Computed values

Crystal  Symmetry  Functional  Result
Ca3MgZn4  P4/mmm  r2SCAN  interband ε2 (0.5 eV) 88; interband ε2 (0.75 eV) 30; interband ε2 (1 eV) 14; interband ε2 (1.25 eV) 9.2; interband ε2 (1.5 eV) 7.3; interband ε2 (2 eV) 9.7
tetragonal V3Mn2  #123  r2SCAN  interband ε2 (3 eV) 24; interband ε2 (5 eV) 9.2